Calculated properties

crystal & space group & case & method & remark & CBM effective mass [m_e] & expt. \\
\hline
GeSn$_{2}$N$_{4}$ & P2$_{1}$/m & under uniaxial strain of +1% in the [001] direction & AM05 & doubtful: the gap is so narrow that the bands may be inverted & 0.11 & - \\
Ta$_{2}$O$_{5}$ & Pmmn & - & GLLB-SC & - & 0.56 & - \\
ordered In$_{0.8}$Ga$_{0.2}$P$_{0.8}$As$_{0.2}$ & Cm & (001)-plane biaxial strain: -2% & DFT (PBE) & - & 0.05 & - \\
chalcostibite CuSbS2 & Pnma & - & DFT (PBE) & doubtful & 0.61 & - \\
M'-type TaYO$_{4}$ & - & under uniaxial strain of +2% in the [010] direction & DFT (PBE) & doubtful: the k-points may have missed a band edge, or a crossing of bands & 2.01 & - \\
ZrS2 & Pca21 & +0.75% uniaxial strain along [100] & GFN1-xTB (tight binding) & doubtful & 2.78 & - \\
brookite TiO2 & Pbca & -1.5% uniaxial strain along [010] & GFN1-xTB (tight binding) & doubtful & 2.78 & unstrained TiO2 (anatase, I41/amd): electron mass 1 m_e (approximate) \\
6H-SiC & P63mc & -1.6% biaxial strain in the (0001) plane & DFT (PBEsol) & - & 0.64 & unstrained SiC (6H, P63mc): electron mass 0.61 m_e \\
Au$_{6}$Cs$_{4}$S$_{5}$ & P31m & (0001)-plane biaxial strain: +1.5% & PBEsol+D3(BJ) & doubtful: it relaxed to a cell whose proportions differ from the given one's by over 8% & 0.70 & - \\
ordered Sc$_{0.5}$In$_{0.25}$Al$_{0.25}$N & Pmmm & at p = 20 GPa & DFT (PBE) & - & 0.25 & - \\
ordered MoS$_{1.5}$Se$_{0.5}$ & P3m1 & +3% biaxial (0001) strain at constant perpendicular cell length & PBE+D3(BJ) & - & 0.59 & - \\
GeSi4C5 & R3m & on the lattice of SnSi4C5 & GFN1-xTB (tight binding) & - & 0.43 & - \\
ordered ScIn$_{0.5}$Ga$_{0.5}$O$_{3}$ & Cm & (001)-plane biaxial strain: +2.4% & DFT (PBEsol) & - & 0.43 & - \\
Nb2S5 & Pbam & - & DFT (r2SCAN) & - & 0.48 & - \\
Ga2TeSe & P-6m2 & - & r2SCAN+rVV10 & - & 0.10 & - \\
YGa$_{2}$BN$_{4}$ & P3m1 & - & rev-vdW-DF2 & - & 0.53 & - \\
Sc4InN5 & R-3m & -1.5% uniaxial strain along [11-20] & DFT (r2SCAN) & doubtful & 0.40 & - \\
Ge4P2BrCl & - & sheet, +3% uniaxial strain in its plane, at right angles to a shortest lattice vector & DFT-LDA & - & 0.55 & - \\
ordered InGa$_{0.5}$Al$_{0.5}$O$_{3}$ & R3 & - & r2SCAN+rVV10 & - & 0.26 & - \\
PbNb2O6 & R3 & +1.5% biaxial strain in the (0001) plane, other dimensions held & GLLB-SC & doubtful & 4.59 & - \\
AlGaInP$_{3}$ & Imm2 & - & DFT (PBEsol) & doubtful & 0.17 & - \\
CsF & Fm$\bar{3}$m & in the TlF lattice & rVV10 & - & 0.53 & - \\
PbZr$_{2}$Sr$_{3}$O$_{9}$ & P4/mmm & - & DFT (r2SCAN) & - & 0.37 & - \\
TiMgSe$_{3}$ & P4mm & - & LDA+U & - & 0.63 & - \\
SnCdO$_{2}$ & P4/nmm & - & rev-vdW-DF2 & - & 0.55 & - \\
TiCuRbN$_{2}$ & P$\bar{4}$m2 & under uniaxial strain of -1.5% in the [100] direction & DFT (PBEsol) & - & 0.42 & - \\
ordered Mg$_{0.375}$Cd$_{0.375}$Zn$_{0.25}$S & C2/m & - & DFT (PBE) & doubtful & 0.28 & - \\
NbTaLuLaO$_{8}$ & P2 & - & AM05 & - & 2.51 & - \\
delafossite CuScO$_{2}$ & R$\bar{3}$m & - & DFT (PBEsol) & - & 0.66 & - \\
ordered Mg$_{0.5}$Zn$_{0.5}$S$_{0.5}$Se$_{0.5}$ & R3m & - & GLLB-SC & - & 0.18 & - \\
Sn$_{3}$MgO$_{4}$ & P4mm & - & DFT-LDA & - & 0.44 & - \\
ordered MgS$_{0.6}$Se$_{0.2}$Te$_{0.2}$ & Imm2 & - & DFT-LDA & - & 0.20 & - \\